Computed values

rutile GeO2, Si_Ge-Ga_Ge pair, charge -1, C2v symmetry
functional: PBEsol at r2SCAN's lattice
mean distance from Si to 4 O neighbours (for the defect's Si): 1.780 Å